TiTa₅C₄(100) surface [C2/m], Ta₂C-terminated, with TiTaC₂ beneath / r²SCAN / γ_surf: 2.4 J m-2
ordered Ba₀.₅Sr₀.₅GaSi(101̄0) surface [P3̄m1], terminated by Ga (out of GaSi), with Si (out of GaSi) and BaSr beneath / r²SCAN / γ_surf: 0.9 J m-2
BaTeSe₃(011) surface [Pnma], terminated by half a plane of Te, with Se beneath / r²SCAN+rVV10 / γ_surf: 0.4 J m-2
Ag₂AuSiS₄(110) surface [I4̄2m], terminated by half a plane of Ag, with S beneath / r²SCAN / γ_surf: 0.3 J m-2
Er₂Rh₃Si(0001) surface [R3̄m], terminated by half a plane of Si, with Er beneath / r²SCAN / γ_surf: 2.0 J m-2
LaPdP(101̄0) surface [P6₃/mmc], PdP-terminated, with 2 La beneath / r²SCAN / γ_surf: 1.4 J m-2
Ca₂VN₃(101̄) surface [C2/c], CaV-terminated, with CaN₂ beneath / r²SCAN / γ_surf: 1.2 J m-2
CaY2Se2S2 [P2/m], (111) surface, ending in S over CaY2Se2 / r²SCAN+rVV10 / γ_surf: 0.6 J m-2
Ca₃SiO(100) surface [Pnma], Ca-terminated, with CaSiO beneath / r²SCAN (remark: The ionisation energy lies outside the usual range, so it may be wrong) / γ_surf: 0.9 J m-2
CaCu2O3 [Pmmn], (100) surface, ending in CaCu2O3 over CaCu2O3 / r²SCAN / γ_surf: 0.9 J m-2
Li₂Nb₄O₁₁(010) surface [C2/m], Li₂Nb₄O₁₁-terminated, with Li₂Nb₄O₁₁ beneath / r²SCAN+rVV10 / γ_surf: 0.8 J m-2
YScGeO₅(110) surface [C2/c], O-terminated, with YGeO beneath / r²SCAN / γ_surf: 1.1 J m-2
BaSc₂Bi₂S(101) surface [P4/mmm], terminated by half a plane of ScS, with Bi beneath / r²SCAN+rVV10 / γ_surf: 0.6 J m-2
Cu₂WO₅(101̄) surface [C2/m], O-terminated, with O beneath / r²SCAN / γ_surf: 0.3 J m-2
Ca₃Cu₂Al₇(0001) surface [R3̄m], terminated by half a plane of Al, with Ca beneath / r²SCAN / γ_surf: 1.0 J m-2
Zn2Sn2Sb3P [C2], (100) surface, ending in half a plane of Sb over ZnSn / r²SCAN+rVV10 / γ_surf: 0.7 J m-2
PtZn₂Ga(0001) surface [P6₃/mmc], Zn-terminated, with PtGa beneath / r²SCAN / γ_surf: 1.0 J m-2
Rb₂PdC₂(101̄0) surface [P3̄m1], Rb-terminated, with PdC₂ beneath / r²SCAN / γ_surf: 0.2 J m-2
Tb₃GaO₆(010) surface [Cmc2₁], terminated by 2 O, with O beneath / r²SCAN / γ_surf: 1.9 J m-2
Ti2Ni2Ir2ZnAl [P-4m2], (001) surface, ending in half a plane of TiZn over NiIr / r²SCAN / γ_surf: 2.5 J m-2
CuInTiS₄(011) surface [Imma], terminated by half a plane of In, with Cu beneath / r²SCAN / γ_surf: 0.5 J m-2
Mn(PO₄)F(101̄) surface [P1̄], O-terminated, with PO beneath / r²SCAN+U / γ_surf: 0.8 J m-2
Ba₂TeF₂(101) surface [I4/mmm], terminated by half a plane of Te, with F beneath / r²SCAN+rVV10 / γ_surf: 0.7 J m-2
AgCSO₃F₃(101̄1) surface [R3̄], F-terminated, with AgO beneath / r²SCAN+rVV10 / γ_surf: 0.2 J m-2
La5Sn3 [P63/mcm], (0001) surface, ending in half a plane of La over La3Sn3 / r²SCAN / γ_surf: 0.8 J m-2
LaYPt₂Ga₂(0001) surface [P3̄m1], terminated by half a plane of La, with PtGa beneath / r²SCAN / γ_surf: 1.2 J m-2
NaLi3BaB6O12 [R-3], (0001) surface, ending in Ba over 3 O / r²SCAN / γ_surf: 0.6 J m-2
BaP2O6 [P21/c], (10-1) surface, ending in 2 O over O / r²SCAN / γ_surf: 0.6 J m-2
SrPdGe₃(100) surface [I4mm], SrPdGe₃-terminated, with SrPdGe₃ beneath / r²SCAN / γ_surf: 0.8 J m-2
Sr₂FeSbO₆(100) surface [I4/m], terminated by 2 O, with Sr₂FeSbO₂ beneath / r²SCAN+U / γ_surf: 1.3 J m-2
NiV₂O₆(010) surface [P1̄], terminated by 3 O, with V beneath / r²SCAN+U / γ_surf: 0.5 J m-2
M'-YbTaO₄(010) surface, terminated by 2 O, with Yb beneath / r²SCAN / γ_surf: 0.8 J m-2